DFT results

AM05 run on Cd2 Mg1 O4 Zn1 [Pmmm] (remark: doubtful: the cell and its end members may not have kept one structure) finished: excess enthalpy over a mechanical mixture of Pmmm MgCd3O4 and Pmmm MgZn3O4 = 84.10 meV/atom